First-principles data

At the transition-state theory on HSE06-D3(BJ)//r²SCAN+rVV10 with a CCSD(T) cluster correction level, the etch step (*Si)(*SiH)SiF2 + H2O(g) → (*SiH)SiF2(OH) + *SiH (H2O breaking the Si-Si back bond; once the site has reacted with 1 HF) on Si(110) with a monolayer of H (one on each outermost Si atom) (1.25 nm² surface cell) (remark: r2SCAN+rVV10 missed its lab check on barriers; a higher saddle may lie on the way) shows a log10 reaction rate (s⁻¹ per free site, from gas, 1 Torr, 25 °C) of -12.5, a log10 reaction rate (s⁻¹ per free site, from gas, 1 Torr, 250 °C) of -6.3, a log10 reaction rate (s⁻¹ per free site, from gas, 1 Torr, 600 °C) of -2.9, a decadic logarithm of the barrier-crossing rate constant in s⁻¹ from the adsorbed state at 25 °C of -6.0 and a decadic logarithm of the barrier-crossing rate constant in s⁻¹ from the adsorbed state at 250 °C of 1.1.
At the transition-state theory on optB88-vdW//r²SCAN+rVV10 level, Hf(NO3)4 adsorbed on a-Ta2O5 (4.7 OH/nm²) (1.27 nm² supercell) (remark: not checked against measurements; one patch of a glass that a learned potential made; the slab has a lower form) shows an Arrhenius activation energy Ea,des for desorption of the intact molecule, T = 250 °C of 2.31 eV, a log10 of the first-order rate constant for molecular desorption in s⁻¹ at 150 °C of -7.1, a log10 of the first-order rate constant for molecular desorption in s⁻¹ at 250 °C of -1.8, a log10 of the first-order rate constant for molecular desorption in s⁻¹ at 350 °C of 1.7 and a log10 of the first-order rate constant for molecular desorption in s⁻¹ at 450 °C of 4.3.
According to r2SCAN, an In atom (bonded to 5 O and 1 H; to 6 O without the defect; 2.37 Å from the defect) at an O vacancy holding one H (charge +1; as H on metal; the missing O was bonded to 3 In and 1 Ga; nearest metals Ga at 1.9 Å, In at 2.2 Å, In at 2.4 Å, In at 2.6 Å and Ga at 3.6 Å) in a-InGaZnO4 (remark: not checked against measurements; a learned potential made the glass; without the cell's charged background, about 0.2 eV higher per unit of positive charge; with the core hole its sign may differ) has an initial-state In 1s core-level shift (CLS) from the mean In binding energy in the defect-free film of 0.41 eV and an initial-state indium 1s core-electron binding energy minus that of the same atom without the defect of 0.38 eV.
At the detailed balance with unit sticking on r²SCAN+rVV10//rev-vdW-DF2 level, Co(0001) with adsorbed cyclo-CH2CH2CH2CH2CH2CH2 (remark: the same calculation in rev-vdW-DF2 missed its lab check on binding energies) shows a common logarithm of the desorption rate coefficient k_des in s⁻¹ at 200 °C of 8.0, a common logarithm of the desorption rate coefficient k_des in s⁻¹ at 300 °C of 9.2 and a common logarithm of the desorption rate coefficient k_des in s⁻¹ at 400 °C of 10.0.